Simulation summary

Formula & Case & Functional & Remark & Result \\
\hline
In-Ga-O in the amorphous phase (In:Ga at. ratio 1:1) & H on metal at an O vacancy holding two H (charge 0) & LAK on r2SCAN geometries & such values missed their lab check, which had only other elements; a learned potential made the glass; some sites include a lasting rearrangement of the glass & size of the quadrupole coupling C_Q of ²H (mean over 8 sites) 0.068 MHz; size of the quadrupole coupling C_Q of ²H (lowest of 8 sites) 0.029 MHz; size of the quadrupole coupling C_Q of ²H (highest of 8 sites) 0.090 MHz; scatter (1σ) of the size of the quadrupole coupling C_Q of ²H (over 8 sites) 0.022 MHz \\
In-Ga-O in the amorphous phase (In:Ga at. ratio 1:5) & H on metal at interstitial H (charge -1) & HSE06 on r2SCAN geometries & such values missed their lab check, which had only other elements; a learned potential made the glass; some sites include a lasting rearrangement of the glass; most sites probably have a lower form & size of the quadrupole coupling C_Q of ²H (mean over 8 sites) 0.063 MHz; size of the quadrupole coupling C_Q of ²H (lowest of 8 sites) 0.042 MHz; size of the quadrupole coupling C_Q of ²H (highest of 8 sites) 0.085 MHz; scatter (1σ) of the size of the quadrupole coupling C_Q of ²H (over 8 sites) 0.016 MHz \\
amorphous InGaZnO$_{4}$ with a low mass density of 5.53 g cm⁻³ & hydroxyl's H at an O vacancy holding two H (charge +2) & LAK on r2SCAN geometries & such values missed their lab check, which had only other elements; a learned potential made the glass; some sites include a lasting rearrangement of the glass & size of the quadrupole coupling C_Q of ²H (mean over 8 sites) 0.240 MHz; size of the quadrupole coupling C_Q of ²H (lowest of 8 sites) 0.180 MHz; size of the quadrupole coupling C_Q of ²H (highest of 8 sites) 0.287 MHz; scatter (1σ) of the size of the quadrupole coupling C_Q of ²H (over 8 sites) 0.041 MHz \\
amorphous 2:1:3 indium-gallium-zinc oxide & hydroxyl's H at interstitial H (charge -1; with two electrons trapped on metals) & LAK on r2SCAN geometries & such values missed their lab check, which had only other elements; a learned potential made the glass; most sites may ionize in a larger cell; most sites include a lasting rearrangement of the glass; most sites are probably less stable than at charge +1 & size of the quadrupole coupling C_Q of ²H (mean over 8 sites) 0.199 MHz; size of the quadrupole coupling C_Q of ²H (lowest of 8 sites) 0.082 MHz; size of the quadrupole coupling C_Q of ²H (highest of 8 sites) 0.283 MHz; scatter (1σ) of the size of the quadrupole coupling C_Q of ²H (over 8 sites) 0.084 MHz \\
In-Zn-O in the amorphous phase (In:Zn at. ratio 2:1) & H on metal at interstitial H (charge -1) & HSE06 on r2SCAN geometries & such values missed their lab check, which had only other elements; a learned potential made the glass; some sites aren't minima in HSE06; most sites probably have a lower form & size of the quadrupole coupling C_Q of ²H (mean over 8 sites) 0.055 MHz; size of the quadrupole coupling C_Q of ²H (lowest of 8 sites) 0.035 MHz; size of the quadrupole coupling C_Q of ²H (highest of 8 sites) 0.085 MHz; scatter (1σ) of the size of the quadrupole coupling C_Q of ²H (over 8 sites) 0.018 MHz; size of the quadrupole coupling C_Q of ²H (mean over the 4 sites where it's bonded to 2 In) 0.050 MHz; size of the quadrupole coupling C_Q of ²H (mean over the 3 sites where it's bonded to 1 In and 1 Zn) 0.063 MHz \\
amorphous In-Ga-Zn oxide (In:Ga:Zn = 1:3:2) & H on metal at an O vacancy holding one H (charge -1; with two electrons trapped on metals) & HSE06 on r2SCAN geometries & such values missed their lab check, which had only other elements; a learned potential made the glass; some sites may ionize in a larger cell; some sites aren't minima in HSE06; some sites include a lasting rearrangement of the glass; most sites are probably less stable than at charge +1 & size of the quadrupole coupling C_Q of ²H (mean over 17 sites) 0.065 MHz; size of the quadrupole coupling C_Q of ²H (lowest of 17 sites) 0.038 MHz; size of the quadrupole coupling C_Q of ²H (highest of 17 sites) 0.091 MHz; scatter (1σ) of the size of the quadrupole coupling C_Q of ²H (over 17 sites) 0.016 MHz; size of the quadrupole coupling C_Q of ²H (mean over the 5 sites where it's bonded to 1 Ga) 0.076 MHz; size of the quadrupole coupling C_Q of ²H (mean over the 3 sites where it's bonded to 1 Ga and 1 Zn) 0.059 MHz \\
In-Zn-O in the amorphous phase (In:Zn at. ratio 1:3) & H on metal at an O vacancy holding one H (charge +1) & LAK on r2SCAN geometries & such values missed their lab check, which had only other elements; a learned potential made the glass; some sites aren't minima in HSE06; some sites include a lasting rearrangement of the glass & size of the quadrupole coupling C_Q of ²H (mean over 12 sites) 0.057 MHz; size of the quadrupole coupling C_Q of ²H (lowest of 12 sites) 0.036 MHz; size of the quadrupole coupling C_Q of ²H (highest of 12 sites) 0.092 MHz; scatter (1σ) of the size of the quadrupole coupling C_Q of ²H (over 12 sites) 0.016 MHz; size of the quadrupole coupling C_Q of ²H (mean over the 6 sites where it's bonded to 1 In and 1 Zn) 0.060 MHz; size of the quadrupole coupling C_Q of ²H (mean over the 6 sites where it's bonded to 2 Zn) 0.054 MHz \\
amorphous In-Ga oxide (In:Ga = 1:2) & H on metal at an O vacancy holding one H (charge +1) & r²SCAN & such values missed their lab check, which had only other elements; a learned potential made the glass; some sites include a lasting rearrangement of the glass & size of the quadrupole coupling C_Q of ²H (mean over 6 sites) 0.055 MHz; size of the quadrupole coupling C_Q of ²H (lowest of 6 sites) 0.040 MHz; size of the quadrupole coupling C_Q of ²H (highest of 6 sites) 0.069 MHz; scatter (1σ) of the size of the quadrupole coupling C_Q of ²H (over 6 sites) 0.011 MHz \\
amorphous In-Ga-Zn oxide (In:Ga:Zn = 5:1:6) & H on metal at interstitial H (charge -1) & r²SCAN & such values missed their lab check, which had only other elements; a learned potential made the glass; some sites include a lasting rearrangement of the glass; most sites probably have a lower form & size of the quadrupole coupling C_Q of ²H (mean over 16 sites) 0.048 MHz; size of the quadrupole coupling C_Q of ²H (lowest of 16 sites) 0.014 MHz; size of the quadrupole coupling C_Q of ²H (highest of 16 sites) 0.074 MHz; scatter (1σ) of the size of the quadrupole coupling C_Q of ²H (over 16 sites) 0.016 MHz; size of the quadrupole coupling C_Q of ²H (mean over the 6 sites where it's bonded to 1 In and 1 Zn) 0.053 MHz; size of the quadrupole coupling C_Q of ²H (mean over the 4 sites where it's bonded to 2 Zn) 0.047 MHz \\
amorphous 3:1:2 indium-gallium-zinc oxide & hydroxyl's H at interstitial H (charge -1; with two electrons trapped on metals) & HSE06 on r2SCAN geometries & such values missed their lab check, which had only other elements; a learned potential made the glass; most sites may ionize in a larger cell; some sites aren't minima in HSE06; some sites include a lasting rearrangement of the glass; most sites are probably less stable than at charge +1 & size of the quadrupole coupling C_Q of ²H (mean over 20 sites) 0.253 MHz; size of the quadrupole coupling C_Q of ²H (lowest of 20 sites) 0.143 MHz; size of the quadrupole coupling C_Q of ²H (highest of 20 sites) 0.297 MHz; scatter (1σ) of the size of the quadrupole coupling C_Q of ²H (over 20 sites) 0.033 MHz; size of the quadrupole coupling C_Q of ²H (mean over the 6 sites where its O is bonded to 2 In and 1 Zn) 0.265 MHz; size of the quadrupole coupling C_Q of ²H (mean over the 3 sites where its O is bonded to 1 In and 1 Ga) 0.276 MHz \\
amorphous 1:4:1 indium-gallium-zinc oxide & H on metal at interstitial H (charge -1) & LAK on r2SCAN geometries & such values missed their lab check, which had only other elements; a learned potential made the glass; some sites include a lasting rearrangement of the glass; most sites probably have a lower form & size of the quadrupole coupling C_Q of ²H (mean over 8 sites) 0.080 MHz; size of the quadrupole coupling C_Q of ²H (lowest of 8 sites) 0.050 MHz; size of the quadrupole coupling C_Q of ²H (highest of 8 sites) 0.107 MHz; scatter (1σ) of the size of the quadrupole coupling C_Q of ²H (over 8 sites) 0.018 MHz \\
In-Zn-O in the amorphous phase (In:Zn at. ratio 1:5) & H on metal at interstitial H (charge -1) & LAK on r2SCAN geometries & such values missed their lab check, which had only other elements; a learned potential made the glass; most sites probably have a lower form & size of the quadrupole coupling C_Q of ²H (mean over 8 sites) 0.059 MHz; size of the quadrupole coupling C_Q of ²H (lowest of 8 sites) 0.048 MHz; size of the quadrupole coupling C_Q of ²H (highest of 8 sites) 0.079 MHz; scatter (1σ) of the size of the quadrupole coupling C_Q of ²H (over 8 sites) 0.011 MHz \\